compound  symmetry  case  functional  result
LiFeF3  #11  -  r²SCAN+U  formation energy -2.75 eV/atom
Mn2Ru4GaGe  #166  Mössbauer signal from 99Ru nuclei  r2SCAN  mean isomer shift against Ru metal -0.41 mm/s
NbCrAlC  #186  -  r2SCAN  mean Bader charge (Nb) 0.98 e; mean Bader charge (Cr) 0.82 e; mean Bader charge (Al) -0.12 e; mean Bader charge (C) -1.68 e
Tc2Cl8F  C2/m  -  r²SCAN+rVV10  mean Bader basin volume (Tc) 11.9 Å³; mean Bader basin volume (Cl) 29.2 Å³; mean Bader basin volume (F) 13.2 Å³
Ru2TaGe  I4/mmm  -  r2SCAN  states at the Fermi level 0.34 per eV per atom
Y4C2BiS  #187  -  r2SCAN  interband ε2 (0.5 eV) 17; interband ε2 (0.75 eV) 21; interband ε2 (1 eV) 12; interband ε2 (1.25 eV) 6.1; interband ε2 (1.5 eV) 8.0; interband ε2 (2 eV) 9.2
SnP4  #14  -  r2SCAN  volume 22.4 Å³/atom
Na6O(PO4)I  #216  -  r2SCAN  energy above hull 9 meV/atom; cohesive energy 3.95 eV/atom; density 2.94 g/cm³; formation energy with spin-orbit coupling -1.997 eV/atom
LaYRu2Si2  #99  -  r2SCAN  states at the Fermi level 0.74 per eV per atom
CsTaWO6  #74  -  r2SCAN  electrons per atom (filled shells, Cs 5p) 6.0; band centre from the valence band top (filled shells, Cs 5p) -6.18 eV; electrons per atom (filled shells, Ta 5d) 2.3; band centre from the valence band top (filled shells, Ta 5d) -3.34 eV; electrons per atom (filled shells, W 5d) 3.0; band centre from the valence band top (filled shells, W 5d) -4.17 eV
C10H24CdCl2N4S2  P-1  -  r²SCAN + spin-orbit coupling  r2SCAN gap with the coupling 4.25 eV
Sc3Hf2TaN6  #12  -  r2SCAN  reflectance (450 nm) 14 %; reflectance (550 nm) 79 %; reflectance (633 nm) 85 %; reflectance (650 nm) 86 %